Computed values

According to r²SCAN, intermetallic KHf8Os6Au4 (space group P4/mmm) has a density of 14.59 g/cm³, an E_coh of 6.59 eV/atom and a Fermi-level density of states of 0.284 per eV per atom.